First-principles data

Formula; Space group; System; Theory; Remark; Result
Sc3Te2S2(110) slab; No. 12; 10.7 Å thick; DFT (PBEsol); -; N(E) within ~0.2 eV of E_F 0.267 states/eV per atom
RuZn4; I4/m; Cd substituting for Zn, 1 in 20; HSE06 hybrid DFT; -; N(E) within ~0.4 eV of E_F 0.226 states/eV per atom
MoPd5(010) slab; No. 65; 11.6 Å thick; DFT (PBEsol); -; N(E) within ~0.2 eV of E_F 0.958 states/eV per atom
Ga8PAs6Sb; No. 8; -; HSE06 hybrid DFT; -; "computed maximum gap around the Fermi energy 0.961 eV; computed occupied-unoccupied gap 0.961 eV"
In3Al2N5; Imm2; neutral In vacancy (site 2 of 2), 30-atom cell, from the pure elements; HSE06 hybrid DFT; doubtful: it includes the strain energy of another functional's geometry; ΔE_f 6.26 eV
TaIr(110) slab; No. 123; 8.1 Å thick; PET-OMat-S (machine-learned potential); -; surface formation energy 2.76 J m⁻²
ScAlNb2O8; Cm; neutral Al-on-Nb antisite (5-fold site), 36-atom cell, from the pure elements; MACE-MPA-0 (machine-learned potential); -; ΔE_f 3.40 eV
MnFeCo6Ga4; No. 139; -; MS2; -; "N(E) within ~0.4 eV of E_F 0.344 states/eV per atom; spin polarization near E_F 35.22 %; largest atomic spin magnetic moment 2.947 μ_B"
CsCl-type RhIn; No. 221; -; HISS; -; N(E) within ~0.4 eV of E_F 0.382 states/eV per atom
1T-platinum disulfide; -; substitutional bismuth impurity at the sulfur site (Bi_S), 1 of 18 replaced; rVV10; -; computed occupied-unoccupied gap 0.000 eV
La2SbO2; No. 139; -; SevenNet-l3i5 (machine-learned potential); -; volume 23.2 Å3/atom
Pd8AgZn2; No. 71; -; PET-OMat-S (machine-learned potential); -; volume 15.7 Å3/atom